The (100) surface of CoPt2Cu4 (Immm) (5.3 Å film) was studied in GGA-PBEsol, where its D(E) averaged from about 0.2 eV below to about 0.2 eV above EF equals 0.820 states/eV per atom, its spin polarization near EF equals -60.74 % and its maximum site-projected spin moment equals 1.959 μ_B.
Within HISS, the (100) surface of HfNb4N5 (I4/m) (3.5 Å film) is found to have a D(E) averaged from about 0.2 eV below to about 0.2 eV above EF of 0.233 states/eV per atom.
The (110) surface of BaSr4Zn (P4/mmm) (8.5 Å film) was studied in GGA-PBEsol (remark: doubtful), where its D(E) averaged from about 0.2 eV below to about 0.2 eV above EF equals 1.266 states/eV per atom.
Within r2SCAN meta-GGA, the (100) face of Co3Ni2O8 (C2/m, No. 12) (4.4 Å film) is found to have a D(E) averaged from about 0.2 eV below to about 0.2 eV above EF of 0.319 states/eV per atom, a spin polarization near EF of -26.91 % and a maximum site-projected spin moment of 1.493 μ_B.
Within r2SCAN meta-GGA, Fe3Co4 (I4/mmm, No. 139) is found to have a D(E) averaged from about 0.2 eV below to about 0.2 eV above EF of 0.361 states/eV per atom, a spin polarization near EF of -28.80 % and a maximum site-projected spin moment of 2.962 μ_B.
The (110) face of CoNiCuAl (F-43m, No. 216) (4.0 Å film) was studied in r2SCAN+SOC, where its D(E) averaged from about 0.2 eV below to about 0.2 eV above EF equals 0.588 states/eV per atom, its maximum site-projected spin moment equals 1.638 μ_B and its max. abs. orbital moment on a single atom equals 0.059 μ_B.
Within DFT-LDA, the (10-10) face of TiCoGe (P6_3mc, No. 186) (6.9 Å film) is found to have a D(E) averaged from about 0.2 eV below to about 0.2 eV above EF of 1.210 states/eV per atom.
Within r2SCAN+D3(BJ), TiWCu (P4/nmm, No. 129) is found to have a D(E) averaged from about 0.2 eV below to about 0.2 eV above EF of 0.473 states/eV per atom.
Within r2SCAN meta-GGA, the (010) surface of Pd2Ni3GeSi3 (Amm2) (21.5 Å film) is found to have a D(E) averaged from about 0.2 eV below to about 0.2 eV above EF of 0.417 states/eV per atom.
Within DFT-LDA, a (110) thin film of ZrTaRu (about 11 Å thick, with Fe for the outermost Ru) is found to have a D(E) averaged from about 0.2 eV below to about 0.2 eV above EF of 0.889 states/eV per atom.
The (0001) face of Nb2W5 (R-3m, No. 166) (12.9 Å film) was studied in r2SCAN+SOC, where its D(E) averaged from about 0.2 eV below to about 0.2 eV above EF equals 0.632 states/eV per atom.
The (001) surface of Rh2WO6 (P42/mnm) (4.5 Å film) was studied in BLYP, where its D(E) averaged from about 0.2 eV below to about 0.2 eV above EF equals 0.831 states/eV per atom.
The (100) surface of Zr4PtCu (I422) (13.3 Å film) was studied in rev-vdW-DF2, where its D(E) averaged from about 0.2 eV below to about 0.2 eV above EF equals 1.103 states/eV per atom.
Within r2SCAN+rVV10, the (001) surface of Ti3In (Pmmn) (10.5 Å film) is found to have a D(E) averaged from about 0.2 eV below to about 0.2 eV above EF of 1.023 states/eV per atom.
The (100) face of NiAu4 (I4/m, No. 87) (9.5 Å film) was studied in r2SCAN meta-GGA, where its D(E) averaged from about 0.2 eV below to about 0.2 eV above EF equals 0.515 states/eV per atom.
The (0001) face of PtPd3Bi8 (R-3, No. 148) (7.8 Å film) was studied in r2SCAN meta-GGA (remark: doubtful), where its D(E) averaged from about 0.2 eV below to about 0.2 eV above EF equals 0.412 states/eV per atom.